| Crystal | System | Functional | Remark | Momentum-transport cross section for collisions at 100 eV [Å²] | Momentum-transport cross section for collisions at 300 eV [Å²] |
|---|---|---|---|---|---|
| I + Cs system (two neutral atoms in free space) | lowest electronic state obtained, classical binary collision, repulsive part of the potential only, energy in the centre-of-mass frame | scalar-relativistic MP2 | not checked against measurements | 6.79 | 4.10 |